Q: What does HSE06-D3(BJ)//r2SCAN+rVV10 give for the reaction C4H12NSi* + H2O → C4H13NOSi + H* at a full inhibitor layer of bis(dimethylamino)dimethylsilane (bound by SiMe2(NMe2)2 + H* → SiC4H12N* + C2H7N; 3.1 per nm²) on amorphous Ta2O5 with 4.7 OH per nm² (1.27 nm² cell) (remark: r2SCAN+rVV10 missed its lab check on layers' densities and losses; a higher saddle may lie on the way; one patch of a glass that a learned potential made; the slab has a lower form)?
A: The E_a from the adsorbed state is 1.68 eV and the apparent activation energy relative to the separated reactants is 1.03 eV.

Task: estimate the HSE06-D3(BJ)//r2SCAN+rVV10 with a CCSD(T) cluster correction result for the etch step (*Si)GeH2F → *SiF + GeH2(g) (GeH2 leaving) on H-terminated Si(111) (one H per surface Si atom) (1.15 nm² cell) (remark: r2SCAN+rVV10 missed its lab check on barriers; the products lie above the transition state; the saddle covers only part of the step).
Answer: reaction barrier 1.60 eV and max(E_later − E_earlier) over all pairs of states on the reaction pathway, desorption included 1.60 eV

Q: What does HSE06-D3(BJ)//r2SCAN+rVV10 give for the etch step (*Ge)2(*GeH)SiH + Cl2(g) → (*Ge)2SiHCl + *GeHCl (Cl2 breaking the Si-Ge dimer bond) on Si₀.₅Ge₀.₅(100)-(2×1) with one H per dimer atom (at a site where one Si atom starts bonded to H at 1.49, Ge at 2.38, Ge at 2.39, Ge at 2.44 Å, 1.22 nm² cell) (remark: r2SCAN+rVV10 missed its lab check on barriers; a lower path may exist; one random arrangement of the alloy)?
A: The intrinsic activation energy (relative to the adsorbed reactant) is 0.48 eV, the E_TS relative to the separated reactants is 0.24 eV, the reverse barrier is 3.44 eV and the overall activation energy, taken as the largest climb from any state to a later one is 0.48 eV.

Task: estimate the RPBE//r2SCAN+rVV10 result for the etch step *AlF + HF(g) → *AlF-F + H (on 1 N) (HF splitting its H-F bond) on AlN(0001), with three F for every four top Al atoms (at a site with one N that starts bonded to Al at 1.91, Al at 1.91, Al at 1.91 and Al at 1.91 Å, 1.00 nm² cell) (remark: not checked against measurements; a higher saddle may lie on the way; the polar slab has an unscreened field; the saddle covers only a later part of the step).
Answer: energy barrier from the adsorbed reactants to the transition state 1.34 eV and E_TS (relative to separated reactants) 0.50 eV

Q: What does HSE06-D3(BJ)//r2SCAN+rVV10 give for the reaction O-SiMe2(NMe2)* + MeOH → O-SiMe2(OMe)* + HNMe2 (co-reactant's ligand exchange; following O-H* + SiMe2(NMe2)2 → O-SiMe2(NMe2)* + HNMe2; the grafted Si is bonded to one O of the surface) on α-cristobalite SiO2(101) with 4.9 single silanols per nm² (1.63 nm² cell) (remark: r2SCAN+rVV10 missed its lab check on barriers; a higher saddle may lie on the way)?
A: The activation barrier from the adsorbed state is 1.39 eV and the TS energy vs. separated reactants is 0.59 eV.

Q: What does HSE06-D3(BJ)//r2SCAN+rVV10 give for the reaction NH3(g) + CH3* → NH2* + CH4(g) (exchange with a surface group; the molecule's H atom bonds to the surface group's C atom, and the rest of the molecule stays on the surface) at a surface Ga atom on otherwise clean GaN(10-10), strained by −3.0% in its plane (a neighbouring N bears H, 1.24 nm² cell) (remark: not checked against measurements)?
A: The activation barrier from the adsorbed state is 1.67 eV, the TS energy vs. separated reactants is -0.09 eV and the energy barrier of the reverse surface reaction, from adsorbed products is 0.90 eV.

Task: estimate the r2SCAN+rVV10 result for the reaction OH* + EtOH → OEt* + H2O (EtOH = ethanol) on amorphous HfO₂ surface bearing 6.7 OH groups per nm² (1.19 nm² cell) (remark: this method missed its lab check on barriers; one patch of a glass that a learned potential made).
Answer: E_a from the adsorbed state 0.57 eV and apparent activation energy relative to the separated reactants -0.63 eV

Q: What does rev-vdW-DF2//r2SCAN+rVV10 give for the etch step *NbOF2 + *F → NbOF3(g) (the Nb is an adatom, and takes F from the terrace) on Nb(110) + 7.3 F nm⁻² (terrace) (1.23 nm² cell) (remark: not checked against measurements; a higher saddle may lie on the way; its electronic state is in doubt)?
A: The energy barrier is 0.20 eV, the transition-state energy relative to the adsorbed products is 0.05 eV and the largest cumulative energy rise from any state to a later one on the reaction and desorption pathway is 2.69 eV.

Task: estimate the r2SCAN+rVV10 result for the reaction NMe2* → MeN=CH2* + H* (ligand's decomposition on a metal; following HNMe2 → NMe2* + H) on bare Ru(0001) (1.01 nm² cell).
Answer: activation energy E_a 0.44 eV and reverse barrier 0.77 eV

Q: What does r2SCAN+rVV10 give for the etch step Cl2(g) → 2 Cl (each on 1 Ir) (Cl2 breaking its Cl-Cl bond) on unpassivated IrO₂(110) surface (1.20 nm² cell) (remark: not checked against measurements; the saddle may be that of another motion)?
A: The intrinsic activation energy (relative to the adsorbed reactant) is 0.03 eV, the E_TS relative to the separated reactants is -1.58 eV and the reverse barrier is 2.61 eV.

Task: estimate the ωB97M-V//r2SCAN+rVV10 result for the ligand transfer F* + Sn(acac)2 → acac* + SnF(acac), which hands acac to a top Zr atom (originally bonded to 6 F) on β-ZrF4(100) (1.54 nm² cell) (remark: r2SCAN+rVV10 missed its lab check on barriers; a lower path may exist).
Answer: intrinsic activation energy (relative to the adsorbed reactant) 0.03 eV, E_TS relative to the separated reactants -1.82 eV, transition-state energy relative to the adsorbed products 1.13 eV and largest cumulative energy rise from any state to a later one on the reaction and desorption pathway 1.71 eV

Q: What does rev-vdW-DF2//r2SCAN+rVV10 give for the reaction C4H9S* + H2O → BuSH + OH* at a full inhibitor layer of butanethiol (bound by BuSH + OH* → C4H9S* + H2O; 4.1 per nm²) on amorphous WO₃ surface bearing 4.1 OH groups per square nanometer, a model of the native oxide on W metal (1.46 nm² cell) (remark: r2SCAN+rVV10 missed its lab check on layers' densities and losses; an approximate top, which may be no true saddle; one patch of a glass that a learned potential made)?
A: The E_a from the adsorbed state is 1.44 eV and the apparent activation energy relative to the separated reactants is 0.96 eV.

Task: estimate the rev-vdW-DF2//r2SCAN+rVV10 result for the reaction NMe3 → C3H8N* + H* (by C-H scission, with the H going to the surface's N; NMe3 = trimethylamine) on pristine (100) surface of TiN (1.16 nm² cell) (remark: r2SCAN+rVV10 missed its lab check on barriers).
Answer: E_a from the adsorbed state 1.48 eV and apparent activation energy relative to the separated reactants 0.51 eV

Q: What does rev-vdW-DF2//r2SCAN+rVV10 give for the reaction C8H17S* + H* → OctSH at a full inhibitor layer of 1-octanethiol (bound by OctSH + OH* → C8H17S* + H2O; 4.5 per nm²) on amorphous Al₂O₃ surface bearing 7.2 OH groups per nm² (1.11 nm² cell) (remark: r2SCAN+rVV10 missed its lab check on layers' densities and losses; one patch of a glass that a learned potential made; the saddle may be that of another motion; the slab has a lower form)?
A: The reaction barrier is 1.18 eV.

Q: What does r2SCAN+rVV10 give for the reaction MoO2Cl2 → MoO2Cl2* (between the inhibitors) at a full inhibitor layer of butylamine (bound by BuNH2 → C4H10N* + ½ H2; 5.9 per nm²) on bare Mo(110) surface (1.54 nm² cell) (remark: not checked against measurements; the adsorbed precursor is ionized, so this holds only at about one per cell; the inhibitors move aside, over an unknown barrier; the top may be a constrained point on the way into the layer)?
A: The E_a from the adsorbed state is 1.97 eV.

Q: What does HSE06-D3(BJ)//r2SCAN+rVV10 give for the reaction Mo(CO)6 → Mo(CO)5* + CO on (0001) face of beta-Si₃N₄ with a mixed termination of 6.0 Cl and 6.0 NH per square nanometre (1.50 nm² cell) (remark: r2SCAN+rVV10 missed its lab check on barriers)?
A: The E_a from the adsorbed state is 1.52 eV and the apparent activation energy relative to the separated reactants is 1.06 eV.